Calculated properties

DFT (r2SCAN) gives Sr2RhO4 (space group No. 142) a minimum rhodium–oxygen bond distance d_min of 1.96 Å and a minimum strontium–oxygen bond distance d_min of 2.46 Å.

DFT (r2SCAN) gives La2Ni2Zn3Al(100) surface (space group No. 8) (top layer half a plane of La, then 2 Zn and, on the other side, top layer half a plane of La, then La and ZnAl) a mean E_surf of 1.14 J m-2 and a tensile surface stress averaged over both faces and all in-plane directions of 1.3 N/m.

r2SCAN+rVV10 predicts that InCrS3 (space group No. 11) has a monolayer thickness t (top to bottom atomic plane) of 5.81 Å, a bulk interlayer spacing of 8.59 Å and a minimum interlayer atom–atom distance of 3.65 Å.

r2SCAN+U predicts that a neutral vacant O site in La2NiTiO6 (space group No. 14) (site 4e at 0.25 0.72 0.46, O-rich) has a net moment change of 0.0 μB.